r2SCAN predicts that rock salt-type AlN:Be,Hf (12.5% Be, 12.5% Hf, relative to all cations) (unstressed, disorder represented by a single Al₃₆Be₆Hf₆N₄₈ quasirandom cell) (remark: not checked against measurements) has an a-axis length of 4.129 Å. r2SCAN predicts that Na_i at the mixed-type threading dislocation (b = a+c) in AlN (aluminum nitride) in P6₃mc (slip vector 1/3⟨11-23⟩, slip plane (1-100), line sense [0001], minimum-energy core found, single defect in a cell 10.0 Å long along the line) has a nearest-neighbour distance of Na in the bulk, charge state +1 of 2.10 Å and a Löwdin charge of Na in the bulk, charge state +1 of 0.89 e. PBEsol on r2SCAN geometries predicts that Cd solute in Ni₂Si (dinickel silicide) in Pnma (Δμi ≤ 0 and vacancy E_f ≥ 0 as the only bounds on the rich limits, no limits from other compounds) (remark: the same calculation in r2SCAN missed its lab check) has an equilibrium Ea for Ni-vacancy-assisted diffusion from the ground-state site, Ni-rich of 4.57 eV and an equilibrium activation energy Q for diffusion via Ni vacancies in the Si-rich limit, measured from its lowest-energy site of 1.43 eV. optB88-vdW//rev-vdW-DF2 gives the reaction Cu(Me-amd)* + H* → Cu* + HMe-amd* on Al/Cu-terminated θ-CuAl2(101) (HMe-amd: N,N'-dimethylacetamidine, Me-amd: N,N'-dimethylacetamidinate) (remark: the same calculation in rev-vdW-DF2 missed its lab check) an Ea relative to separately adsorbed reactants of 1.37 eV.